DFT results

Compound	Space group	Functional	Result
Mg2InSn3	Cmmm, orthorhombic	DFT-r2SCAN	E_form 0.0 eV per atom
EuMn2O3	P-3m1, trigonal	r2SCAN+U	interband imaginary permittivity ε″ at 3 eV 1.6; interband imaginary permittivity ε″ at 5 eV 2.3
UH2Cl2	R-3m, rhombohedral	r2SCAN+rVV10	distance between the nearest uranium and hydrogen atoms 2.16 angstrom; distance between the nearest hydrogen and chlorine atoms 2.48 angstrom
Cs2CaGeBr6	Fm-3m, cubic	r2SCAN+rVV10	electron density-of-states effective mass 1.2 m₀; N_C (300 K) 3.3e+19 cm^-3; spacing of the two lowest CBs 0.47 eV; hole eff. mass 1.6 m₀; valence band DOS mass 4.5 m₀; effective valence band density of states (300 K) 2.4e+20 cm^-3